First-principles data

At the r2SCAN level, an O atom (bonded to 1 In, 1 Ga and 1 Zn; to 1 In, 2 Ga and 1 Zn without the defect; 3.74 Å from the defect) at interstitial H (charge -1; as a hydroxyl; nearest metals Zn at 2.4 Å, Ga at 2.5 Å, Ga at 2.7 Å, Zn at 2.9 Å and Zn at 2.9 Å) in amorphous InGaZnO4 (remark: such values missed their lab check; a learned potential made the glass; it may ionize in a larger cell; metals trap two of the electrons, and in HSE06 such forms are almost never as stable as charge +1; the sign means little, as η is near 1) shows a quadrupole coupling C_Q of ¹⁷O of -3.28 MHz and a field-gradient asymmetry η of 0.98.